Calculated properties

compound  symmetry  case  theory  total energy with respect to the ferromagnetically initialised solution [meV per Co atom]
Co7Si4  P-6m2  no spin  PBE  5.63